Q: What does r²SCAN+rVV10 give for BiPd2Sr2 [Immm, #71]?
A: The elastic constant (C11) is 105 GPa, the elastic constant (C12) is 72.0 GPa, the elastic constant (C13) is 33.3 GPa, the elastic constant (C22) is 77.5 GPa, the elastic constant (C23) is 32.4 GPa and the elastic constant (C33) is 96.1 GPa.